Relaxed structures from a DFT study of these cases:
- the Cu-Cu pair (Cu on Ru's site) in Ru (P63/mmc); 96-site supercell
- Cu on Ru's site in Ru (P63/mmc); 96-site supercell

They can include metastable forms, forms that only their symmetry keeps from distorting, and reference structures, such as a clean host or a free molecule. Many lattices were held, and may come from another functional. Learned potentials proposed many of the starting structures, and made any amorphous part.

A supercell with Cu in place of Ru and Cu in place of Ru (2 Cu and 94 Ru atoms), relaxed in r2SCAN:
96
Lattice="10.8325 0 0 -5.4162 9.3812 0 0 0 12.8055" pbc="T T T"
Cu 0.002 1.563 1.059
Ru 2.703 1.555 1.079
Ru 5.417 1.563 1.065
Ru 8.117 1.564 1.069
Ru -1.359 3.915 1.069
Ru 1.353 3.913 1.059
Ru 4.063 3.913 1.068
Ru 6.771 3.908 1.07
Ru -2.707 6.254 1.065
Ru 0.001 6.255 1.07
Ru 2.707 6.255 1.069
Ru 5.413 6.251 1.068
Ru -4.058 8.608 1.079
Ru -1.351 8.598 1.059
Ru 1.354 8.598 1.07
Ru 4.058 8.598 1.059
Ru 1.341 0.789 3.215
Ru 4.062 0.785 3.192
Ru 6.767 0.782 3.204
Ru 9.485 0.789 3.216
Ru -0.003 3.118 3.216
Ru 2.704 3.127 3.187
Ru 5.415 3.127 3.201
Ru 8.125 3.127 3.197
Ru -1.356 5.475 3.204
Ru 1.358 5.473 3.202
Ru 4.06 5.474 3.207
Ru 6.77 5.473 3.201
Ru -2.711 7.816 3.192
Ru -0.004 7.82 3.2
Ru 2.71 7.815 3.202
Ru 5.414 7.821 3.187
Ru -0.001 1.564 5.333
Ru 2.71 1.562 5.333
Ru 5.415 1.562 5.336
Ru 8.123 1.562 5.333
Ru -1.353 3.911 5.333
Ru 1.353 3.908 5.34
Ru 4.058 3.906 5.332
Ru 6.773 3.907 5.334
Ru -2.708 6.256 5.336
Ru -0.001 6.254 5.334
Ru 2.707 6.255 5.34
Ru 5.417 6.259 5.332
Ru -4.06 8.599 5.333
Ru -1.358 8.601 5.332
Ru 1.354 8.6 5.334
Ru 4.062 8.601 5.34
Ru 1.355 0.781 7.473
Ru 4.063 0.784 7.472
Ru 6.772 0.783 7.47
Ru 9.477 0.783 7.472
Ru -0.002 3.128 7.472
Ru 2.708 3.126 7.465
Ru 5.417 3.127 7.472
Ru 8.128 3.125 7.474
Ru -1.354 5.47 7.47
Ru 1.354 5.468 7.474
Ru 4.063 5.472 7.466
Ru 6.771 5.472 7.472
Ru -2.709 7.816 7.472
Ru -0.002 7.819 7.471
Ru 2.712 7.82 7.474
Ru 5.417 7.818 7.465
Ru 0.013 1.556 9.591
Ru 2.702 1.557 9.59
Ru 5.42 1.563 9.602
Ru 8.124 1.56 9.614
Ru -1.351 3.911 9.614
Ru 1.356 3.906 9.618
Ru 4.061 3.912 9.603
Ru 6.774 3.907 9.606
Ru -2.706 6.251 9.602
Ru 0.001 6.254 9.604
Ru 2.711 6.253 9.599
Ru 5.413 6.254 9.603
Ru -4.059 8.608 9.59
Ru -1.355 8.6 9.609
Ru 1.355 8.599 9.604
Ru 4.066 8.599 9.618
Cu 1.352 0.783 11.747
Ru 4.07 0.781 11.736
Ru 6.769 0.783 11.74
Ru 9.483 0.79 11.727
Ru -0.005 3.119 11.727
Ru 2.712 3.129 11.747
Ru 5.417 3.128 11.736
Ru 8.122 3.129 11.747
Ru -1.355 5.473 11.74
Ru 1.357 5.475 11.738
Ru 4.064 5.471 11.737
Ru 6.77 5.472 11.736
Ru -2.703 7.811 11.736
Ru -0.001 7.818 11.735
Ru 2.707 7.813 11.738
Ru 5.417 7.813 11.747

A supercell with Cu in place of Ru and Cu in place of Ru (2 Cu and 94 Ru atoms), relaxed in r2SCAN:
96
Lattice="10.8325 0 0 -5.4162 9.3812 0 0 0 12.8055" pbc="T T T"
Cu -0.009 1.557 1.067
Ru 2.709 1.568 1.067
Ru 5.418 1.557 1.067
Ru 8.117 1.568 1.067
Ru -1.353 3.916 1.067
Ru 1.37 3.933 1.067
Ru 4.061 3.909 1.067
Ru 6.777 3.91 1.067
Ru 2.695 6.228 1.067
Ru -2.707 6.256 1.067
Ru 0 6.254 1.067
Ru 5.413 6.251 1.067
Ru -4.055 8.595 1.067
Ru -1.356 8.598 1.067
Ru 1.349 8.595 1.067
Cu 4.063 8.61 1.067
Ru 1.343 0.785 3.207
Ru 4.062 0.783 3.202
Ru 6.769 0.779 3.196
Ru 9.485 0.778 3.226
Ru 0.007 3.119 3.209
Ru 2.709 3.127 3.2
Ru 5.418 3.126 3.205
Ru 8.126 3.13 3.196
Ru -1.356 5.473 3.202
Ru 1.351 5.474 3.206
Ru 4.063 5.471 3.2
Ru 6.769 5.472 3.202
Ru -2.704 7.815 3.203
Ru -0.002 7.819 3.202
Ru 2.719 7.816 3.209
Ru 5.408 7.826 3.207
Ru -0.002 1.564 5.329
Ru 2.705 1.56 5.33
Ru 5.419 1.561 5.335
Ru 8.125 1.563 5.325
Ru -1.352 3.91 5.33
Ru 1.353 3.912 5.333
Ru 4.06 3.91 5.332
Ru 6.774 3.908 5.335
Ru -2.709 6.253 5.335
Ru -0.001 6.254 5.332
Ru 2.704 6.254 5.333
Ru 5.418 6.259 5.33
Ru -4.06 8.598 5.328
Ru -1.354 8.601 5.335
Ru 1.354 8.597 5.33
Ru 4.061 8.6 5.329
Ru 1.351 0.778 7.47
Ru 4.06 0.784 7.47
Ru 6.773 0.78 7.47
Ru 9.477 0.783 7.47
Ru 0.001 3.127 7.47
Ru 2.706 3.127 7.47
Ru 5.416 3.127 7.47
Ru 8.127 3.126 7.47
Ru -1.355 5.47 7.47
Ru 1.355 5.472 7.47
Ru 4.061 5.474 7.47
Ru 6.767 5.473 7.47
Ru -2.711 7.819 7.47
Ru 0.001 7.819 7.47
Ru 2.709 7.817 7.47
Ru 5.418 7.822 7.47
Ru -0.002 1.564 9.611
Ru 2.705 1.56 9.609
Ru 5.419 1.561 9.605
Ru 8.125 1.563 9.615
Ru -1.352 3.91 9.61
Ru 1.353 3.912 9.606
Ru 4.06 3.91 9.608
Ru 6.774 3.908 9.605
Ru -2.709 6.253 9.604
Ru -0.001 6.254 9.608
Ru 2.704 6.254 9.606
Ru 5.418 6.259 9.609
Ru -4.06 8.598 9.612
Ru -1.354 8.601 9.604
Ru 1.354 8.597 9.61
Ru 4.061 8.6 9.611
Ru 1.343 0.785 11.732
Ru 4.062 0.783 11.737
Ru 6.769 0.779 11.744
Ru 9.485 0.778 11.714
Ru 0.007 3.119 11.731
Ru 2.709 3.127 11.74
Ru 5.418 3.126 11.735
Ru 8.126 3.13 11.744
Ru -1.356 5.473 11.738
Ru 1.351 5.474 11.734
Ru 4.063 5.471 11.74
Ru 6.769 5.472 11.737
Ru -2.704 7.815 11.737
Ru -0.002 7.819 11.738
Ru 2.719 7.816 11.731
Ru 5.408 7.826 11.732

A supercell with Cu in place of Ru and Cu in place of Ru (2 Cu and 94 Ru atoms), relaxed in r2SCAN:
96
Lattice="10.8325 0 0 -5.4162 9.3812 0 0 0 12.8055" pbc="T T T"
Cu -0.002 1.565 1.069
Ru 2.714 1.563 1.065
Ru 5.418 1.563 1.073
Ru 8.118 1.574 1.06
Ru -1.366 3.909 1.06
Ru 1.361 3.913 1.066
Ru 4.059 3.908 1.069
Ru 6.781 3.902 1.055
Ru -2.707 6.252 1.073
Ru 0.002 6.258 1.068
Ru 2.708 6.254 1.066
Ru 5.415 6.257 1.069
Ru -4.059 8.595 1.065
Ru -1.353 8.599 1.064
Ru 1.351 8.596 1.068
Ru 4.062 8.592 1.066
Ru 1.343 0.788 3.214
Ru 4.066 0.782 3.199
Ru 6.764 0.778 3.203
Ru 9.491 0.782 3.209
Ru 0.006 3.117 3.209
Ru 2.706 3.127 3.195
Ru 5.41 3.127 3.204
Cu 8.126 3.126 3.2
Ru -1.354 5.48 3.203
Ru 1.357 5.476 3.2
Ru 4.061 5.473 3.205
Ru 6.767 5.477 3.204
Ru -2.707 7.814 3.199
Ru 0 7.818 3.202
Ru 2.706 7.813 3.2
Ru 5.415 7.819 3.195
Ru -0.001 1.564 5.33
Ru 2.708 1.561 5.332
Ru 5.415 1.565 5.332
Ru 8.124 1.573 5.345
Ru -1.362 3.905 5.345
Ru 1.353 3.911 5.329
Ru 4.055 3.907 5.334
Ru 6.779 3.904 5.348
Ru -2.71 6.254 5.332
Ru 0 6.257 5.332
Ru 2.707 6.255 5.338
Ru 5.414 6.261 5.334
Ru -4.06 8.6 5.332
Ru -1.356 8.601 5.336
Ru 1.352 8.598 5.332
Ru 4.06 8.599 5.329
Ru 1.352 0.783 7.467
Ru 4.064 0.784 7.469
Ru 6.773 0.78 7.466
Ru 9.476 0.78 7.466
Ru 0 3.13 7.466
Ru 2.705 3.126 7.473
Ru 5.415 3.13 7.466
Ru 8.125 3.126 7.468
Ru -1.352 5.471 7.466
Ru 1.353 5.471 7.468
Ru 4.062 5.473 7.467
Ru 6.767 5.472 7.466
Ru -2.71 7.815 7.469
Ru 0 7.818 7.472
Ru 2.709 7.819 7.468
Ru 5.416 7.821 7.473
Ru -0.001 1.564 9.606
Ru 2.71 1.56 9.608
Ru 5.419 1.565 9.601
Ru 8.124 1.561 9.608
Ru -1.352 3.91 9.608
Ru 1.351 3.91 9.608
Ru 4.061 3.906 9.605
Ru 6.772 3.908 9.607
Ru -2.708 6.251 9.601
Ru -0.001 6.252 9.607
Ru 2.708 6.254 9.602
Ru 5.418 6.257 9.605
Ru -4.059 8.6 9.608
Ru -1.353 8.599 9.607
Ru 1.355 8.601 9.607
Ru 4.06 8.601 9.608
Ru 1.345 0.787 11.726
Ru 4.069 0.783 11.74
Ru 6.771 0.779 11.745
Ru 9.487 0.786 11.729
Ru 0.001 3.118 11.729
Ru 2.709 3.126 11.742
Ru 5.416 3.129 11.742
Ru 8.126 3.126 11.744
Ru -1.352 5.473 11.745
Ru 1.357 5.474 11.742
Ru 4.064 5.471 11.738
Ru 6.768 5.471 11.742
Ru -2.706 7.811 11.74
Ru 0.001 7.817 11.736
Ru 2.708 7.815 11.742
Ru 5.418 7.817 11.742

A supercell with Cu in place of Ru and Cu in place of Ru (2 Cu and 94 Ru atoms), relaxed in r2SCAN:
96
Lattice="10.8325 0 0 -5.4162 9.3812 0 0 0 12.8055" pbc="T T T"
Cu 0 1.564 1.049
Ru 2.715 1.563 1.075
Ru 5.416 1.563 1.066
Ru 8.117 1.563 1.075
Ru -1.357 3.915 1.075
Ru 1.357 3.915 1.075
Ru 4.058 3.906 1.068
Ru 6.775 3.906 1.068
Ru -2.707 6.255 1.066
Ru 0 6.256 1.068
Ru 2.707 6.255 1.066
Ru 5.416 6.259 1.068
Ru -4.058 8.593 1.075
Ru -1.352 8.598 1.068
Ru 1.352 8.598 1.068
Ru 4.058 8.593 1.075
Ru 1.311 0.807 3.201
Ru 4.069 0.78 3.201
Ru 6.763 0.78 3.201
Ru 9.522 0.807 3.201
Ru 0 3.077 3.201
Ru 2.712 3.13 3.201
Ru 5.416 3.13 3.201
Ru 8.12 3.13 3.201
Ru -1.356 5.48 3.201
Ru 1.356 5.48 3.201
Ru 4.065 5.471 3.201
Ru 6.768 5.471 3.201
Ru -2.703 7.812 3.201
Ru 0 7.818 3.201
Ru 2.703 7.812 3.201
Ru 5.416 7.813 3.201
Ru 2.715 1.563 5.328
Ru 5.416 1.563 5.336
Ru 8.117 1.563 5.328
Ru -1.357 3.915 5.328
Ru 1.357 3.915 5.328
Ru 4.058 3.906 5.335
Ru 6.775 3.906 5.335
Ru -2.707 6.255 5.336
Ru 0 6.256 5.335
Ru 2.707 6.255 5.336
Ru 5.416 6.259 5.335
Ru -4.058 8.593 5.328
Ru -1.352 8.598 5.335
Ru 1.352 8.598 5.335
Ru 4.058 8.593 5.328
Cu 0 1.564 5.354
Ru 1.346 0.786 7.484
Ru 4.064 0.783 7.468
Ru 6.769 0.783 7.468
Ru 9.486 0.786 7.484
Ru 0 3.118 7.484
Ru 2.704 3.125 7.465
Ru 5.416 3.128 7.473
Ru 8.128 3.125 7.465
Ru -1.356 5.473 7.468
Ru 1.356 5.473 7.468
Ru 4.063 5.472 7.473
Ru 6.77 5.472 7.473
Ru -2.709 7.815 7.468
Ru 0 7.818 7.472
Ru 2.709 7.815 7.468
Ru 5.416 7.822 7.465
Ru 0 1.564 9.604
Ru 2.711 1.56 9.604
Ru 5.416 1.562 9.604
Ru 8.121 1.56 9.604
Ru -1.352 3.913 9.604
Ru 1.352 3.913 9.604
Ru 4.056 3.905 9.604
Ru 6.777 3.905 9.604
Ru -2.707 6.255 9.604
Ru 0 6.253 9.604
Ru 2.707 6.255 9.604
Ru 5.416 6.261 9.604
Ru -4.057 8.599 9.604
Ru -1.355 8.6 9.604
Ru 1.355 8.6 9.604
Ru 4.057 8.599 9.604
Ru 1.346 0.786 11.725
Ru 4.064 0.783 11.74
Ru 6.769 0.783 11.74
Ru 9.486 0.786 11.725
Ru 0 3.118 11.725
Ru 2.704 3.125 11.743
Ru 5.416 3.128 11.735
Ru 8.128 3.125 11.743
Ru -1.356 5.473 11.74
Ru 1.356 5.473 11.74
Ru 4.063 5.472 11.735
Ru 6.77 5.472 11.735
Ru -2.709 7.815 11.74
Ru 0 7.818 11.736
Ru 2.709 7.815 11.74
Ru 5.416 7.822 11.743
